MgCdZn4Se6 (space group P3m1), -2.25% uniaxial strain along [1-100], other dimensions held by MS-PBEl => mean electron effective mass 0.13 electron masses
CdSiP2 chalcopyrite, (001) biaxial strain, ε = -1.5% by DFT-PBEsol => mean electron effective mass 0.33 electron masses
H4MnAs3NS6 (space group R3), (0001) biaxial strain, ε = +2.25% by DFT-PBEsol (remark: doubtful) => mean electron effective mass 0.98 electron masses
C10H16N2Se2 (space group P-1), pressure: 1 GPa by BEEF-vdW => mean electron effective mass 2.29 electron masses
PdRb2SSe (space group C2/m), C2/m ordering, 50% unlike pairs by DFT (r2SCAN) (remark: doubtful) => mean electron effective mass 0.73 electron masses
Ca4Cs4AsPSb2 (space group Aem2) by DFT-PBEsol => mean electron effective mass 0.31 electron masses
Cu2B2SSe3 (space group C2), C2 ordering, 42% unlike pairs by DFT (r2SCAN) => mean electron effective mass 0.42 electron masses
α-V2O5 (space group Pmmn) by r2SCAN+D3(BJ) => mean electron effective mass 2.74 electron masses
Pb3Ge5Se2Te6 (space group Cm) by DFT (r2SCAN) => mean electron effective mass 0.41 electron masses
Ca2Cs4Cl4IBr3 (space group Amm2), under uniaxial strain of +1% in the [010] direction by DFT-PBEsol => mean electron effective mass 0.36 electron masses
gallium aluminum sulfide Ga7AlS8 (space group P3m1) by PBEsol+D3(BJ) => mean electron effective mass 0.66 electron masses
C2H12Ga2N2 (space group P2_1/c) by r2SCAN+D4+SOC => mean electron effective mass 1.09 electron masses